DFT results

Task: estimate the r²SCAN+rVV10 result for a neutral Se vacancy (site 2 of 3) in ZrSe3 (space group P21/m) (32-atom cell).
Answer: electronic density of states near the Fermi level (within about 0.4 eV) 0.072 states/eV per atom